- bare Co(0001) slab, surface Co atom (bonded to 9 Co, and to O of the adsorbate; 0.1 Å above the adsorbate-free surface's top heavy atom; one of 2 alike) beside intact adsorbed acetic acid, coverage 1.19 per nm²: r²SCAN on r²SCAN+rVV10 geometries Bader charge of Co (ground state) 0.13 e, Bader charge of Co (with the core hole, counting its charge) 0.01 e, local spin moment of Co (ground state) 1.89 μB, local spin moment of Co (with the core hole) 0.55 μB